Simulation summary

DFT-r2SCAN gives La₇NiPt₄ (Cm, No. 8) a formation energy of -0.90 eV/atom. DFT-r2SCAN gives Sc₃ZrZn₈ (P3m1, No. 156) a formation energy of -0.37 eV/atom. DFT-r2SCAN gives V₁₂PdGa₃ (Pmmm, No. 47) a formation energy of -0.23 eV/atom. DFT-r2SCAN gives Hf₂WIn (P4/mmm, No. 123) a formation energy of -0.18 eV/atom. DFT-r2SCAN gives ordered Nb₃In₀.₅Al₀.₅ (Pm3̄, No. 200) a formation energy of -0.14 eV/atom. DFT-r2SCAN predicts that LaNiSi₂ (Cmmm, No. 65) has a formation energy of -0.76 eV/atom. r2SCAN+rVV10 gives C₁₃H₁₀IN₃O₇ (P1̄, No. 2) a formation energy of -0.24 eV/atom. DFT-r2SCAN gives TiRuAl₂ (F4̄3m, No. 216) a formation energy of -0.63 eV/atom.